Simulation summary

crystal, case, theory, remark, min. He ion impact energy for threshold recoil [eV], min. Ne ion impact energy for threshold recoil [eV], min. Ar ion impact energy for threshold recoil [eV], min. Kr ion impact energy for threshold recoil [eV], min. Xe ion impact energy for threshold recoil [eV], threshold incident electron energy Eth for knock-on ejection [keV]
clean W(110) + 10.6 O/nm², "recoil ejection of O from the surface, kick along the outward normal to the O atom, which has 3 O-W bonds to the surface and is outermost, 0.85 nm² cell at 0 K", r²SCAN molecular dynamics, "this method missed its lab check on differences between elements' cohesive energies; from the kinematics of one elastic head-on hit from behind, so not a sputtering threshold", 11.4, 7.39, 8.93, 13.5, 18.8, 50.7
Si0.5Ge0.5(100)-2×1:H (one per dimer atom) after H→Cl exchange at 1.6 per nm², "recoil ejection of Cl from the surface, kick along the outward normal to the Cl atom, which has 1 Cl-Si bond to the surface and is outermost, 1.22 nm² cell at 0 K", r²SCAN molecular dynamics, "not checked against measurements; from the kinematics of one elastic head-on hit from behind, so not a sputtering threshold", 13.4, 5.28, 4.90, 5.85, 7.30, 73.6